Simulation summary

crystal & case & method & remark & core-level Ti 2p3/2 binding-energy shift (relative to the substrate's own line) [eV] \\
\hline
pristine (001) facet of C54-type TiSi2 & surface Ti atom (bonded to 10 Si; 2.2 Å below the surface's top heavy atom; one of 4 alike) & RPBE ΔSCF on r2SCAN+rVV10 geometries & its lab check passed, but had no case like this; the thin slab distorts; the surface is metastable, as it has a lower form & 0.01 \\
bare TiN(100) & surface Ti atom (bonded to 5 N, and to N of the adsorbate; 0.2 Å above the adsorbate-free surface's top heavy atom) beside the adsorbed product of the step SiMe3(NMe2) → SiMe3* + NMe2*, coverage 0.86 per nm² & PBEsol ΔSCF on r2SCAN+rVV10 geometries & its lab check passed, but had no case like this; the product may have lower forms & 0.35 \\
hydroxylated (001) face of anatase-phase TiO2 bearing 4.7 terminal OH groups per square nanometer & Ti atom (in C9H21O3Ti; bonded to 3 O, and to 2 O of the surface) of the adsorbed product of the step O-H* + Ti(OiPr)4 → O-Ti(OiPr)3* + iPrOH, adsorbate coverage of 0.78 per nm² & PBEsol ΔSCF on r2SCAN+rVV10 geometries & its lab check passed, but had no case like this; the real surface's full reconstruction is left out; the product may have lower forms; less sure for a transition metal in a compound & -0.88 \\